Simulation summary

## amorphous InGaZnO4 with a surface OH density of 6.9 nm⁻², band of the antisymmetric C-H stretch of CH3 bonded to Si (4 modes per cell) at the reacting site before the step O-H* + O-SiMe2(NMe2)* → (O)2SiMe2* + HNMe2 (earlier: SiMe2(NMe2)2 binds at O-H and loses NMe2 as HNMe2), 1.2 nm² cell
GGA-PBEsol results
remark: such values missed their lab check in r2SCAN+rVV10; one small patch, and a learned potential made the glass
intensity-weighted ⟨ν̃_harm⟩: 3029 cm^-1